DFT results

* TaSnTe4, sheet, +1% biaxial strain in its plane: PBEsol mean nearest-neighbour (NN) spacing 2.808 Å, out-of-plane distance between the outermost atoms 3.438 Å, shortest center-to-vertex distance in the Sn coordination polyhedron 2.971 Å, longest center-to-vertex distance in the Sn coordination polyhedron 3.024 Å
* tetragonal MoWAl [No. 107], with the lattice vectors of MoCrAl: PBEsol mean nearest-neighbour (NN) spacing 2.584 Å, average distance from the W site to its 14 nearest neighbors 2.788 Å
* rhombohedral WNb3 [No. 166], with the lattice vectors of WMo3: r2SCAN mean nearest-neighbour (NN) spacing 2.735 Å, average distance from the Nb site to its 8 nearest neighbors 2.736 Å
* rhombohedral SiSn [No. 160], -1.5% (0001) biaxial strain, out-of-plane dimension fixed: PBEsol mean nearest-neighbour (NN) spacing 2.501 Å, shortest center-to-vertex distance in the Sn coordination polyhedron 2.557 Å, longest center-to-vertex distance in the Sn coordination polyhedron 2.785 Å
* BiSb3Te6, sheet, +3% biaxial strain in its plane: PBEsol mean nearest-neighbour (NN) spacing 3.033 Å, out-of-plane distance between the outermost atoms 7.181 Å, shortest center-to-vertex distance in the Te coordination polyhedron 2.961 Å, longest center-to-vertex distance in the Te coordination polyhedron 3.218 Å
* tetragonal Y2CoGa8 [No. 123], +2.4% (110) biaxial strain, out-of-plane dimension fixed: LDA mean nearest-neighbour (NN) spacing 2.702 Å, shortest center-to-vertex distance in the Co coordination polyhedron 2.446 Å, longest center-to-vertex distance in the Co coordination polyhedron 2.446 Å
* SnGe2O6 [C222], on the lattice of Ti2SnO6: PBE mean nearest-neighbour (NN) spacing 1.814 Å, average distance from the Ge site to its 4 nearest neighbors 1.793 Å
* tetragonal ZnPbO2 [No. 99], ε = -3% along [100], all other strain components zero: rev-vdW-DF2 mean nearest-neighbour (NN) spacing 2.092 Å, shortest center-to-vertex distance in the O coordination polyhedron 1.993 Å, longest center-to-vertex distance in the O coordination polyhedron 2.029 Å
* hexagonal SiO2 (silicon dioxide) [No. 180], under +1.2% shear between [0001] and [11-20]: PBEsol mean nearest-neighbour (NN) spacing 1.617 Å, shortest center-to-vertex distance in the Si coordination polyhedron 1.617 Å, longest center-to-vertex distance in the Si coordination polyhedron 1.618 Å
* orthorhombic BiAsO4 (bismuth(III) arsenate) [No. 65], with the lattice vectors of BiVO4: PBE mean nearest-neighbour (NN) spacing 1.954 Å, average distance from the As site to its 6 nearest neighbors 1.927 Å
* tetragonal Rb2SnGeBr6 [No. 123], with the lattice vectors of Rb2SnGeI6: PBEsol mean nearest-neighbour (NN) spacing 3.130 Å, average distance from the Br site to its 2 nearest neighbors 2.999 Å
* Mg3SSe2 [P3m1], -1.5% uniaxial strain along [11-20], other dimensions held: PBE mean nearest-neighbour (NN) spacing 2.513 Å, shortest center-to-vertex distance in the Mg coordination polyhedron 2.457 Å, longest center-to-vertex distance in the Mg coordination polyhedron 2.583 Å